Calculated properties

Y/Ta co-substituted Hf0.5Zr0.5O2 (monoclinic, P21/c) with cation fractions of 6.25% and 6.25%, respectively (stress-free, Hf14Zr14Y2Ta2O64 SQS supercell, one configuration) was studied in r²SCAN+rVV10, where its density equals 7.965 g/cm³ and its effective polar phonon frequency equals 342 cm-1.